Calculated properties

[PBEsol] Na3LiNb4O12 in C2, +1.5% biaxial strain in the (001) plane (remark: doubtful): conduction-band effective mass = 4.35 m_0
[LDA] AuCoLa2Sb4 in P-4m2, -1.5% biaxial strain in the (001) plane (remark: doubtful): strain energy Es = 3.721 meV per atom
[r²SCAN] PbY2Ta2O9 in I4/mmm, at 4 GPa: conduction-band effective mass = 0.46 m_0
[PET-OMat-S (machine-learned potential)] Cd3MgTe4 in P1, Cm order with 42% unlike pairs: energy relative to the Pm ordering = 0.003 meV per atom
[r²SCAN] GeSi3 in P2/m, -2.4% biaxial strain in the (100) plane: volume = 19.9 Å3/atom
[PBE] HgSbZn in P4/nmm (remark: doubtful): density of states within about 0.2 eV of the Fermi energy = 0.287 states/eV per atom
[PET-MAD-S 1.6+D3(BJ) (machine-learned potential)] TaNbN2 in Imm2: volume = 10.7 Å3/atom
[LAK] HfZrSi2O8 in I-4m2, -0.8% biaxial strain in the (001) plane: calculated band gap Eg = 5.39 eV
[PET-OMat-S (machine-learned potential)] C3PbSn2 in P3m1: lowest q = 0 optical phonon frequency ν_opt (minus sign if imaginary) = 66.04 1/cm
[r2SCAN+D3(BJ)] HLi4P in I41/a: calculated minimum vertical band gap = 1.975 eV
[rSCAN] AsBi3S3 in R3m: directionally averaged hole effective mass (harmonic mean) = 0.659 m_0
[LDA] Li3Ga in Fm-3m: c44 = 36.23 GPa, Poisson's ratio νH in the Hill approximation = 0.239, longitudinal wave velocity of the polycrystalline aggregate = 4.777 km s⁻¹, aggregate shear-wave velocity VS = 2.797 km s⁻¹, Debye temperature (elastic) = 377.9 K
[r²SCAN] Ta3NbTi2C6 in C2 (remark: doubtful: it includes the strain energy of another functional's geometry): heat of formation = -0.88 eV/atom
[MACE-MPA-0 (machine-learned potential)] HfSi4Zr in P2/c: heat of formation = -0.50 eV/atom
[HSE06@PBE] S4SnZr, two-dimensional crystal, -0.5% biaxial strain in its plane: calculated band gap Eg = 1.10 eV
[PBE] O2PbSn in R3m, -1.5% biaxial strain in the (0001) plane: (0001) out-of-plane strain = 1.581 %
[WC] AsFeMn in P-62m, +2% biaxial strain in the (0001) plane: net magnetic moment μ = 1.44 μB/atom
[PBE] Co2TaV in P4/mmm: density of states within about 0.2 eV of the Fermi energy = 0.952 states/eV per atom, ⟨vF⟩ = 2.609 10⁵ m/s, degree of spin polarisation around EF = 31.56 %, maximum local spin moment = 0.377 μB
[AM05] HZO in Pc, +2% uniaxial strain along [010], other dimensions held: strain energy Es = 5.278 meV per atom, uniaxial tensile stress (negative in compression) = 7.960 GPa
[SevenNet-0 (machine-learned potential)] CoCu2 in Fm-3m: heat of formation = 0.57 eV/atom
[PET-OMat-S (machine-learned potential)] Cs4Cr2S5 in Cm: heat of formation = -0.86 eV/atom
[PBE] FeMnNb2 in P4/mmm: lowest q = 0 optical phonon frequency ν_opt (minus sign if imaginary) = 122.8 1/cm
[PBEsol] Nb2SeTe3, sheet, +1.6% uniaxial strain along a shortest lattice vector, other dimensions held: mean nearest-neighbour distance = 2.671 Å, thickness t measured between outermost atomic centres = 3.735 Å, minimum first-shell coordination distance d_min of Se = 2.558 Å, maximum first-shell Se–neighbour separation r_max = 2.568 Å
[PBE] lithium calcium silicate in I-42m: calculated minimum vertical band gap = 5.975 eV
[revTPSS] HfO8TiZr2 in P-42m, +1.5% uniaxial strain along [001]: calculated band gap Eg = 3.53 eV
[r²SCAN] Nb3Ir in Pm-3n, -2.4% biaxial strain in the (001) plane: theoretical density = 11.87 g/cm3, mean nearest-neighbour distance = 2.609 Å, minimum first-shell coordination distance d_min of Ir = 2.809 Å, maximum first-shell Ir–neighbour separation r_max = 2.896 Å, (001) out-of-plane strain = 1.458 %; vs measured: unstrained Nb3Ir (Pm-3n): density 11.52 g/cm³
[rev-vdW-DF2] PbReS2Se2 in P3m1: volume = 22.4 Å3/atom
[MACE-MPA-0 (machine-learned potential)] cubic zirconium monocarbide: bulk elastic modulus = 277 GPa; vs measured: bulk modulus 223.1 GPa
[MS2] Al4CoNi3 in R3: density of states within about 0.2 eV of the Fermi energy = 0.635 states/eV per atom
[LDA] ZrMoS4 in P-6m2, -2.4% biaxial strain in the (0001) plane, other dimensions held (remark: doubtful): density of states within about 0.2 eV of the Fermi energy = 0.179 states/eV per atom
[PBE] O2PbSTi in P4/mmm: heat of formation = -1.73 eV/atom
[PBEsol] BeCd3S3Se in R3m, +3% shear strain between [1-100] and [11-20]: calculated band gap Eg = 1.42 eV